tetragonal Mg4LaGa3 (space group P4/mmm); optB86b-vdW; formation energy: -0.35 eV per atom
L12-ordered Cu3Ag; DFT (PBEsol); volume: 12.8 Å³ per atom
trigonal TaNb6WC4 (space group P3m1), pressurized to 2 GPa; DFT-LDA; density of states within about 0.4 eV of the Fermi level: 0.454 states/eV per atom
monoclinic La6HfSc2 (space group C2/m), C2/m ordering, 67% unlike pairs; SevenNet-0 (machine-learned potential); bulk modulus: 33 GPa
fluorite AmO2; DFT (PBEsol); lowest optical phonon at the zone centre (negative if imaginary): 336.3 cm⁻¹
rhombohedral InAl3PSb3 (space group R3m), in the GaAl3PSb3 lattice; DFT (PBEsol); computed band gap: 0.38 eV
trigonal CoAu3In4 (space group P-3m1); PBEsol+DMFT; largest lasting moment of a d shell in the paramagnet: 0.351 μB; largest instantaneous moment of a d shell: 1.437 μB; mass enhancement of the quasiparticles: 1.295
Sn3PtSSe7 (space group Cm); evGW0@r2SCAN; computed band gap: 1.16 eV
cubic Xe (space group Im-3m); r2SCAN+D4; computed band gap: 6.94 eV [measured: Xe (solid, Fm-3m): band gap 9.3 eV (55 K)]
monoclinic C5Cl3BrOS (space group P21/c); rVV10; computed smallest direct gap: 2.603 eV
beta-KrF2, pressurized to 2 GPa; r2SCAN+D3(BJ); volume: 17.9 Å³ per atom
FeIr3 (space group I4/mmm); DFT-LDA; density of states within about 0.2 eV of the Fermi level: 1.243 states/eV per atom; mean Fermi velocity: 3.714 10⁵ m/s; spin polarisation near the Fermi level: 2.52 %; largest spin moment on one atom: 2.092 μB
trigonal Ru2BiO6 (space group P-31m), +3% (0001) biaxial strain, out-of-plane dimension fixed; OFR2; reflectance at 589 nm: 26.09 %; refractive index at 589 nm: 2.778; extinction coefficient at 589 nm: 0.872; refractive index at 193 nm: 1.959; extinction coefficient at 193 nm: 1.689
D022 NbAl3; WC; formation energy: -0.43 eV per atom
trigonal AlSiO3 (space group P-31m), +1% [1-100] uniaxial strain; r2SCAN meta-GGA (remark: doubtful); mean electron effective mass: 2.50 electron masses
orthorhombic SnGe4Se5 (space group Immm); r2SCAN meta-GGA; formation energy: -0.18 eV per atom
rhombohedral InB4N3P2 (space group R3m); r2SCAN meta-GGA; formation energy: -0.16 eV per atom
orthorhombic Ru7Pt (space group Fmm2); PET-MAD-S 1.6 (machine-learned potential); shear modulus (Hill average): 139.3 GPa; Young's modulus (Hill average): 356.3 GPa; Poisson's ratio (Hill average): 0.279; longitudinal speed of sound in a polycrystal: 5.765 km/s; transverse speed of sound in a polycrystal: 3.194 km/s; elastic Debye temperature: 442.5 K
trigonal Na2MoF6 (space group P-31m); PBEsol+DMFT; largest lasting moment of a d shell in the paramagnet: 1.898 μB; largest instantaneous moment of a d shell: 2.116 μB
orthorhombic Pb2CSn (space group Ama2), +1.5% (001) biaxial strain, out-of-plane dimension fixed; HSE06 hybrid DFT; density of states within about 0.2 eV of the Fermi level: 0.275 states/eV per atom
tetragonal Mg2CdHgSe4 (space group I-42m); r2SCAN meta-GGA; volume: 27.7 Å³ per atom
orthorhombic MnPdP (space group Pmmn), ↑↑↓↓ spin order; HSE06 hybrid DFT; net magnetic moment: 0.00 μB per atom
AgCu4 (space group P42/m); MACE-MPA-0 (machine-learned potential); volume: 13.3 Å³ per atom
chalcopyrite CuAlSe2 (space group I-42d); r2SCAN meta-GGA; formation energy: -0.76 eV per atom
tetragonal LuSi2 (space group I41/amd); optB88-vdW; computed band gap: 0.00 eV
hexagonal Ta4ZnSnC2 (space group P-6m2); PET-OMat-S (machine-learned potential); volume: 15.2 Å³ per atom
monoclinic Ca6STeSe4 (space group C2/m); optPBE-vdW; hole mass (harmonic mean over directions): 0.447 m_e
W4Cr9 (space group R-3m), -2.4% biaxial strain in the (0001) plane, other dimensions held; HSE06 hybrid DFT; computed band gap: 0.00 eV
Li2MgTiS4 (space group I-4); mBEEF (remark: doubtful); hole mass (harmonic mean over directions): 1.659 m_e
trigonal RaCd2P2 (space group P-3m1); TM; formation energy: -0.52 eV per atom
tetragonal GdSH (space group P4/nmm), pressurized to 4 GPa; r2SCAN+SOC; net magnetic moment: 2.33 μB per atom
trigonal Hf2C (space group P-3m1), in the Nb2C lattice; MS1; density of states within about 0.2 eV of the Fermi level: 0.498 states/eV per atom; mean Fermi velocity: 3.658 10⁵ m/s